formula	system	method	remark	site-projected s spin magnetisation (PAW sphere) [electrons]	p-orbital spin population in the atom's PAW sphere [electrons]	d-orbital spin population in the atom's PAW sphere [electrons]
low-density non-crystalline InGaZnO4 (mass density 5.24 g/cm³)	In atom (neighbours O at 2.10, 2.10, 2.12, 2.19 and 2.23 Å; nearest metal Zn at 2.98 Å; 3.66 Å from the defect) at an O vacancy holding one H (charge 0; as H on metal; the missing O was bonded to 1 In, 1 Ga and 1 Zn; nearest metals Zn at 1.9 Å, In at 2.3 Å, Ga at 3.2 Å, In at 3.7 Å and In at 3.8 Å)	LAK on r²SCAN geometries	a learned potential made the glass; it may ionize in a larger cell; this form is never the stable one in HSE06	0.015	0.003	0.000